Within HSE06-D3(BJ)//r²SCAN+rVV10, the reaction Ti* + 4 Hacac(g) → Ti vacancy holding 4 H + Ti(acac)4(g) at a top Ti atom (originally bonded to 5 O) on bare r-TiO₂(110) (r = rutile) (surface area of 1.15 nm² per cell) (remark: r2SCAN+rVV10 missed its lab check on which materials etch; sensitive to the slab's thickness) is found to have an overall reaction energy per atom removed of -0.45 eV.